First-principles data

Task: estimate the LAK on r2SCAN geometries result for a Zn atom (bonded to 4 O; 3.54 Å from the defect) at an O vacancy holding two H (charge 0; as two H on metals; the missing O was bonded to 1 In, 1 Ga and 2 Zn; nearest metals Ga at 1.8 Å, Zn at 2.0 Å, In at 2.2 Å, Zn at 2.3 Å and In at 3.6 Å) in InGaZnO4 quenched into the amorphous state at 270 K ps⁻¹ (remark: such values missed their lab check; a learned potential made the glass).
Answer: C_Q (e²qQ/h) of ⁶⁷Zn 25.0 MHz